First-principles data

- low-density amorphous structure of InGaZnO4 at 5.24 grams per cubic centimetre, In atom (bonded to 6 O; 3.96 Å from the defect) at interstitial H (charge -1; as a hydroxyl; nearest metals Zn at 2.5 Å, Ga at 2.5 Å, In at 2.6 Å, In at 2.7 Å and Zn at 3.0 Å): HSE06 on r²SCAN geometries (remark: such values missed their lab check, which had only other elements; a learned potential made the glass; metals trap two of the electrons, and in HSE06 such forms are almost never as stable as charge +1; includes a lasting rearrangement of the glass) nuclear quadrupole interaction constant C_Q(¹¹⁵In) -249 MHz